Formula	Case	Method	C-Hf-N angle [degrees]	Smallest Cl-Hf-Cl angle [degrees]	Largest Cl-Hf-Cl angle [degrees]	Smallest Cl-Hf-N angle [degrees]	Largest Cl-Hf-N angle [degrees]
gaseous HfCl3(dmp)⁻	doublet, anion of: trichloro(3-dimethylaminopropyl)hafnium	ωB97X-D3(BJ)	75	98	125	81	153